Simulation summary

HSE06 predicts that an In-for-Au substitution (In_Au) in HfZr2PtAu2Al3 in No. 38 (substitution level 1/8) has a substitution energy E_sub of 1.15 eV.
PET-MAD-S 1.6 (machine-learned potential) gives a Cd-for-In substitution (Cd_In) (site 1 of 2) in indium tin antimonide InSnSb in No. 160 (substitution level 1/8) a substitution energy E_sub of 0.16 eV.
HSE06 predicts that Pt substituting for Ni in Ru3IrNiAl5 in P4mm (1 in 4) has a substitution energy E_sub of -1.12 eV.
r2SCAN predicts that Si substituting for O (site 1 of 2) in 6H-BaFeO3 in P63/mmc (1 in 18) (remark: doubtful) has a substitution energy E_sub of 1.57 eV.